| crystal | space group | system | method | remark | result |
|---|---|---|---|---|---|
| Ca$_{2}$IrSn$_{8}$ | P4/mmm | - | r²SCAN | - | density of states within about 0.4 eV of the Fermi level 0.355 states/eV per atom |
| Ru2RhCo2Al5 | P1 | Ni substituting for Co (14-fold site), 1 in 6 | HSE | - | density of states within about 0.4 eV of the Fermi level 0.190 states/eV per atom |
| PdTeI | P4$_{2}$/mmc | S$_{\mathrm{Te}}$, 1 in 8 | GGA-PBEsol | doubtful | density of states within about 0.4 eV of the Fermi level 0.464 states/eV per atom |
| Li$_{3}$BaTa$_{4}$O$_{12}$ | Im$\bar{3}$ | - | r²SCAN | doubtful: the average over energy may be far from the value at the Fermi level itself, and can even change the other way | density of states within about 0.4 eV of the Fermi level 0.139 states/eV per atom |
| YSc$_{2}$S$_{3}$ | P$\bar{3}$m1 | - | LDA | - | density of states within about 0.4 eV of the Fermi level 0.525 states/eV per atom |
| TiV$_{5}$Sb$_{2}$ | P$\bar{4}$m2 | neutral Ti$_{\mathrm{V}}$ (site 1 of 2), 32-atom cell | r2SCAN+SOC | - | density of states within about 0.4 eV of the Fermi level 1.016 states/eV per atom |
| TaS2 | Cm | - | rev-vdW-DF2 | - | density of states within about 0.4 eV of the Fermi level 0.521 states/eV per atom |
| La$_{10}$Ge$_{3}$As$_{3}$ | P$\bar{6}$2m | - | rev-vdW-DF2 | - | density of states within about 0.4 eV of the Fermi level 0.950 states/eV per atom |
| La$_{3}$Pd$_{4}$Ge$_{4}$ | C2/m | - | r2SCAN-L | - | density of states within about 0.4 eV of the Fermi level 0.639 states/eV per atom |
| Nb$_{6}$NiAu | Pm$\bar{3}$ | - | AM05 | - | density of states within about 0.4 eV of the Fermi level 1.186 states/eV per atom |
| Sc$_{5}$Co$_{2}$Te | Fmmm | Ta$_{\mathrm{Sc}}$ (4-fold site), 1 in 20 | HSE | - | density of states within about 0.4 eV of the Fermi level 0.506 states/eV per atom |
| Pt$_{7}$PdGe$_{3}$Si$_{5}$ | Pm | neutral Vac$_{\mathrm{Pt}}$ (next to 1 Ge, 4 Pt and 5 Si), 32-atom cell | GGA-PBEsol | - | density of states within about 0.4 eV of the Fermi level 0.267 states/eV per atom |
| CaFe$_{2}$Si$_{2}$ | I4/mmm | neutral Vac$_{\mathrm{Fe}}$, 25-atom cell | LDA | - | density of states within about 0.4 eV of the Fermi level 0.849 states/eV per atom; spin polarisation near the Fermi level -34.80 %; net spin moment of the cell 11.91 μB; largest spin moment on one atom 1.484 μB |
| Ca$_{2}$MgGa$_{3}$Al$_{4}$ | P$\bar{4}$m2 | neutral B$_{\mathrm{i}}$, 30-atom cell | HSE | - | density of states within about 0.4 eV of the Fermi level 0.234 states/eV per atom |
| Nb$_{5}$Se$_{4}$ | I4/m | Y$_{\mathrm{Nb}}$ (7-fold site), 1 in 15 | optB88-vdW | - | density of states within about 0.4 eV of the Fermi level 0.542 states/eV per atom |
| Ti2TaNbMo12 | I4/mmm | - | v2-sregTM | - | density of states within about 0.4 eV of the Fermi level 0.653 states/eV per atom |
| Ta3W3Mo2 | Amm2 | Hf substituting for Ta (next to 2 Mo, 2 Ta and 4 W), 1 in 12 | r2SCAN+SOC | - | density of states within about 0.4 eV of the Fermi level 0.625 states/eV per atom |
| Y$_{2}$CuAl$_{7}$ | P4mm | neutral Al$_{\mathrm{Y}}$ (next to 16 Al), 30-atom cell | LDA | - | density of states within about 0.4 eV of the Fermi level 0.362 states/eV per atom |
| ScRhAu$_{2}$ | I$\bar{4}$m2 | - | GGA-PBEsol | - | density of states within about 0.4 eV of the Fermi level 0.478 states/eV per atom |
| Y4Ir7Ge6 | Im-3m | - | BLYP | - | density of states within about 0.4 eV of the Fermi level 0.411 states/eV per atom |
| gamma-Nb4N3 | I4/mmm | Cl substituting for N (site 1 of 2), 1 in 15 | HSE | - | density of states within about 0.4 eV of the Fermi level 0.304 states/eV per atom |
| CaNbPd$_{6}$ | P4/mmm | - | r²SCAN | doubtful | density of states within about 0.4 eV of the Fermi level 0.388 states/eV per atom |
| Ti$_{5}$Ta$_{3}$N$_{4}$ | P4mm | - | GGA-PBEsol | - | density of states within about 0.4 eV of the Fermi level 0.734 states/eV per atom |
| Y$_{2}$Cu$_{3}$InGa$_{4}$ | C222 | Sn$_{\mathrm{Ga}}$ (site 1 of 3), 1 in 12 | HSE | - | density of states within about 0.4 eV of the Fermi level 0.289 states/eV per atom |